Crystal  Space group  Functional  Result
CaRu2Si  R-3m  r²SCAN  energy of formation -0.34 eV/atom
TaON  Pnma  r²SCAN  energy of formation -1.92 eV/atom
Li2SnF6  R-3  r²SCAN+rVV10  bulk modulus 29 GPa
MgMn3Rh4Te4  P-4m2  r²SCAN  volume 19.5 Å³/atom